Simulation summary

Crystal  Case  Theory  Hirshfeld charge of the yttrium atom [e]  net Hirshfeld spin population at the Y site
gaseous Y(NEtMe)2(OH)⁺  doublet, rearranged, cation of: bis(ethylmethylamido)(hydroxo)yttrium  ωB97X-D3(BJ)  0.82  0.02